Task: estimate the optB88-vdW//rev-vdW-DF2 result for acac/Ir(100) (1.86 nm² cell, acac: acetylacetonate) (remark: not checked against measurements).
Answer: adlayer formation energy per adsorbate at 0.5 nm⁻², from CH4(g), H2O(g) and H2(g) 3.51 eV, adlayer formation energy per adsorbate at 1.1 nm⁻², from CH4(g), H2O(g) and H2(g) 3.44 eV, adlayer formation energy per adsorbate at 1.6 nm⁻², from CH4(g), H2O(g) and H2(g) 3.44 eV, adlayer formation energy per adsorbate at 2.1 nm⁻², from CH4(g), H2O(g) and H2(g) 3.55 eV, adlayer formation energy per adsorbate at 2.7 nm⁻², from CH4(g), H2O(g) and H2(g) 3.59 eV and adlayer formation energy per adsorbate at 3.2 nm⁻², from CH4(g), H2O(g) and H2(g) 3.99 eV

Q: What does RPBE//rev-vdW-DF2 give for an adlayer of atomic Cl on Rh(100) (1.16 nm² cell)?
A: The mean energy of formation per adsorbate from Cl2(g) at 0.9 per nm² is -1.86 eV, the mean energy of formation per adsorbate from Cl2(g) at 3.4 per nm² is -1.83 eV, the mean energy of formation per adsorbate from Cl2(g) at 5.2 per nm² is -1.74 eV, the mean energy of formation per adsorbate from Cl2(g) at 6.9 per nm² is -1.66 eV, the mean energy of formation per adsorbate from Cl2(g) at 7.7 per nm² is -1.51 eV and the mean energy of formation per adsorbate from Cl2(g) at 8.6 per nm² is -1.38 eV.

Task: estimate the r2SCAN+rVV10//rev-vdW-DF2 result for an adlayer of atomic O on Al-terminated Ni2Al3(10-11) (1.21 nm² cell) (remark: not checked against measurements).
Answer: mean energy of formation per adsorbate from O2(g) at 0.8 per nm² -4.76 eV, mean energy of formation per adsorbate from O2(g) at 2.5 per nm² -4.80 eV and mean energy of formation per adsorbate from O2(g) at 4.1 per nm² -4.72 eV